[PET-OMat-S (machine-learned potential)] MgSc2In (P4/mmm): C44 = 59.19 GPa, Hill-averaged Poisson ratio = 0.255, polycrystalline longitudinal sound velocity = 4.986 km/s, transverse sound velocity vt of the polycrystalline aggregate = 2.861 km/s, θD from elastic constants = 334.9 K
[PET-OMat-S (machine-learned potential)] CaLaS2 (R-3m): C44 = 51.92 GPa, Hill-averaged Poisson ratio = 0.254, polycrystalline longitudinal sound velocity = 5.316 km/s, transverse sound velocity vt of the polycrystalline aggregate = 3.054 km/s, θD from elastic constants = 348.4 K
[MACE-MPA-0 (machine-learned potential)] Ag2Cu2TiS4 (I-42m): C44 = 13.70 GPa, Hill-averaged Poisson ratio = 0.342, polycrystalline longitudinal sound velocity = 4.114 km/s, transverse sound velocity vt of the polycrystalline aggregate = 2.018 km/s, θD from elastic constants = 247.1 K
[PET-OMat-S (machine-learned potential)] Ca2LaS3 (P-3m1): C44 = 49.76 GPa, Hill-averaged Poisson ratio = 0.237, polycrystalline longitudinal sound velocity = 5.618 km/s, transverse sound velocity vt of the polycrystalline aggregate = 3.298 km/s, θD from elastic constants = 377.3 K
[DFT (r2SCAN)] Ba2Sb (Fm-3m): C44 = 7.35 GPa, Hill-averaged Poisson ratio = 0.327, polycrystalline longitudinal sound velocity = 2.910 km/s, transverse sound velocity vt of the polycrystalline aggregate = 1.476 km/s, θD from elastic constants = 136.7 K
[DFT (PBEsol)] Pd4ZnGaP (P4/mmm): C44 = 49.73 GPa, Hill-averaged Poisson ratio = 0.404, polycrystalline longitudinal sound velocity = 4.733 km/s, transverse sound velocity vt of the polycrystalline aggregate = 1.903 km/s, θD from elastic constants = 263.5 K
[MACE-MPA-0 (machine-learned potential)] Pb3Sn2Se2Te3 (R3m): C44 = 21.92 GPa, Hill-averaged Poisson ratio = 0.291, polycrystalline longitudinal sound velocity = 2.853 km/s, transverse sound velocity vt of the polycrystalline aggregate = 1.548 km/s, θD from elastic constants = 161.5 K
[PET-MAD-S 1.6 (machine-learned potential)] In2GaAlSb4 (I-42m): C44 = 30.73 GPa, Hill-averaged Poisson ratio = 0.280, empirically predicted hardness HV = 3.501 GPa, polycrystalline longitudinal sound velocity = 3.795 km/s, transverse sound velocity vt of the polycrystalline aggregate = 2.097 km/s, θD from elastic constants = 219.1 K
[PET-OMAD-S (machine-learned potential)] CdAs2O6 (P-31m): C44 = 40.04 GPa, Hill-averaged Poisson ratio = 0.305, polycrystalline longitudinal sound velocity = 6.107 km/s, transverse sound velocity vt of the polycrystalline aggregate = 3.232 km/s, θD from elastic constants = 478.8 K
[PET-OMat-S (machine-learned potential)] Al7P5As2 (R3m): C44 = 39.46 GPa, Hill-averaged Poisson ratio = 0.258, empirically predicted hardness HV = 6.773 GPa, polycrystalline longitudinal sound velocity = 7.119 km/s, transverse sound velocity vt of the polycrystalline aggregate = 4.069 km/s, θD from elastic constants = 483.3 K
[rVV10] In2GaTeSe2 (P3m1): C44 = 9.58 GPa, Hill-averaged Poisson ratio = 0.281
[SevenNet-l3i5 (machine-learned potential)] KPtF6 (R-3): C44 = 6.39 GPa, Hill-averaged Poisson ratio = 0.289, polycrystalline longitudinal sound velocity = 2.323 km/s, transverse sound velocity vt of the polycrystalline aggregate = 1.266 km/s, θD from elastic constants = 168.9 K